First-principles data

compound; case; functional; remark; result
monoclinic P21/c Hf₀.₅Zr₀.₅O₂ with 6.25% Y substitution on the cation sublattice and, on the O sublattice, 1.56% charge-compensating plus 1.56% uncompensated vacancies; 0 GPa, Hf₁₅Zr₁₅Y₂O₆₂ quasirandom supercell, single configuration; r2SCAN; "not checked against measurements; only r2SCAN+rVV10 found the lowest electronic state"; "tr(ε^S)/3 (static, relative) 19.5; average high-frequency dielectric constant ε∞ 4.91; lowest eigenvalue of the clamped static dielectric tensor 17.9; intermediate principal clamped static permittivity ε^S 19.8; largest principal static relative permittivity ε^S 21.0"
oxidative addition Ru(CH₂CHCHCH₂)(CO)₂(g) + H₂(g) → RuH₂(CH₂CHCHCH₂)(CO)₂(g); -; PBE0-D3(BJ)//ωB97X-D3(BJ); "the same calculation in ωB97M-V missed its lab check on transition metals' reaction enthalpies; a species has a lower, rearranged form"; molar reaction enthalpy ΔrH at T = 298 K -30.4 kJ/mol
reaction Ni(tmeda)Cl2* + Si* → Ni(tmeda)Cl* + SiCl* on Ni/Si-terminated NiSi(111); tmeda: tetramethylethylenediamine; r2SCAN+rVV10//rev-vdW-DF2; "the same calculation in rev-vdW-DF2 missed its lab check; the surface itself rearranges; a much lower path may exist; only an estimate, as no saddle converged; further bonds break past the saddle"; ΔE‡ from the separately adsorbed reactants 1.82 eV
substitutional point defect W_B in an unsupported h-BN monolayer; -; rev-vdW-DF2; "depends on the cell's size; not checked against measurements"; ΔEf(D⁰) with bcc W and α-B reservoirs 7.97 eV
gas-phase dissociative ionization e⁻ + TaCl2(OEt) → TaCl2⁺ + OEt + 2 e⁻; -; r2SCAN-D4//ωB97X-D3(BJ); "not checked against measurements; a structure keeps a stray imaginary mode"; reaction threshold energy from thermochemistry at 0 K 12.62 eV
free-standing 2H-MoSe₂ monolayer with an adsorbed Cu atom; -; r2SCAN+rVV10; such values missed their lab check; "E(+1/0) - E_VBM 0.95 eV; donor ionization energy (+1/0) 0.62 eV; vacuum-aligned ε(+1/0) -4.63 eV; acceptor ionization energy (0/-1) 1.92 eV; E_CBM - E(0/-1) -0.35 eV; vacuum-aligned ε(0/-1) -3.66 eV"
α-cristobalite SiO₂(101) surface with 4.9 single silanol groups per nm²; "surface O atom (bonded to Si, and to Mo of the adsorbate; 0.4 Å below the adsorbate-free surface's top heavy atom) beside the adsorbed product of the step O-MoCl4* + N2H4 → O-MoCl3(NHNH2)* + HCl (earlier: MoCl5 binds at O-H and loses Cl as HCl), 0.61 nm⁻² coverage"; r2SCAN on r2SCAN+rVV10 geometries; the product may have lower forms; "Bader charge on O in the ground state -1.32 e; q_Bader(O) with the core hole (hole charge included) -0.81 e"
freestanding (010)-oriented antipolar Pbca HfO₂ thin film with a thickness of 6 cation layers; 2 adsorbed H₂O per face per 50 Å² surface unit cell, indices based on a 10.0 × 5.2 × 5.0 Å unit cell; LDA on r2SCAN+rVV10 geometries; "not checked against measurements; sensitive to the arrangement of H"; vacuum-level difference ΔE_vac between the two sides (absolute value) 0.01 eV
diamond cubic silicon; complex of a H interstitial defect and a substitutional Al atom, charge 0, Cs symmetry, local vibrational mode: the highest of 2, mainly a stretch of Si-H; r2SCAN; rough, as the stretch pulls hard on its neighbours; "H→D isotope shift of the defect's harmonic vibrational frequency -641.8 cm⁻¹; harmonic frequency ratio r = ω(H)/ω(D) for deuterium substitution of the defect's hydrogen 1.401"
Rh(CH3C(O)CC(CH3)O)(CO)2 adsorbed on Al/Rh-terminated RhAl(110); -; RPBE//rev-vdW-DF2; the same calculation in rev-vdW-DF2 missed its lab check; formation energy taking Rh(s), CH₄(g), H₂O(g) and H₂(g) as the reference states 9.74 eV
the reaction SiCl2F* → SiCl2* + F* on Si-terminated IrSi(011) (axes b < a < c); -; optB88-vdW//rev-vdW-DF2; not checked against measurements; energy change of the surface reaction, each species adsorbed on its own -0.50 eV
an isolated pair of neutral Ga atoms; lowest electronic state found, the interaction energy over the bare nuclei's repulsion; scalar-relativistic r2SCAN; not checked against measurements; "interatomic screening function at 0.25 Å separation 0.178; interatomic screening function at 0.3 Å separation 0.140; interatomic screening function at 0.35 Å separation 0.109; interatomic screening function at 0.4 Å separation 0.0844; interatomic screening function at 0.45 Å separation 0.0670; interatomic screening function at 0.5 Å separation 0.0544"